* Sr2Cu2SSeF2 (P4mm), neutral Cu-on-Se antisite, 32-atom cell: r²SCANh calculated HOMO-LUMO gap 0.000 eV, maximum site-projected spin moment 0.070 μB
* W2Mo3S6Se4 (Cm, no. 8), neutral v_Mo (site 1 of 3), 30-atom simulation cell: HISS calculated HOMO-LUMO gap 0.461 eV